According to LAK on r2SCAN geometries, an O atom (neighbours Ga at 1.96 Å (which has 5 O), In at 2.03 Å (4 O), In at 2.16 Å (5 O); 2.79 Å from the defect) at an O vacancy holding one H (charge +1; as H on metal; the missing O was bonded to 1 In and 2 Ga; nearest metals Ga at 1.9 Å, Ga at 1.9 Å, In at 2.4 Å, In at 3.4 Å and Ga at 3.5 Å) in amorphous In-Ga oxide (In:Ga = 1:1) (remark: such values missed their lab check; a learned potential made the glass) has a ¹⁷O NMR quadrupolar coupling parameter C_Q of 5.79 MHz and an asymmetry parameter of the nuclear quadrupole interaction of 0.43.